DFT results

With PET-OMAD-S+D3(BJ) (machine-learned potential), we obtain for ordered AlSe0.75S0.25 in P3m1 a G_Hill of 22.56 GPa, a Hill-averaged Young's modulus of 56.55 GPa, an elastic tensor component C11 of 95.79 GPa, an elastic tensor component C12 of 30.74 GPa, an elastic tensor component C13 of 14.91 GPa and an elastic tensor component C33 of 52.24 GPa.
Calculations on In3Ga2AlN6 in P3m1 with PET-OMat-S+D3(BJ) (machine-learned potential) yield a G_Hill of 71.30 GPa, a Hill-averaged Young's modulus of 184.4 GPa, an elastic tensor component C11 of 246.9 GPa, an elastic tensor component C12 of 98.92 GPa, an elastic tensor component C13 of 86.14 GPa and an elastic tensor component C33 of 303.6 GPa.